ScInN2 (P3m1)
functional: PET-MAD-S 1.6 (machine-learned potential)
atomic volume: 15.0 Å^3/atom